Simulation summary

Within r²SCAN+rVV10, P₁/h-BN monolayer (single adatom) (remark: functionals disagree on its spin) is found to have a distance to the nearest B atom (at its lowest site) of 3.47 Å, a height above the clean surface's outermost atom (at its lowest site) of 3.36 Å, a Bader charge (at its lowest site) of 0.01 e and a magnitude of its Hirshfeld spin moment (at its lowest site) of 2.88 μB.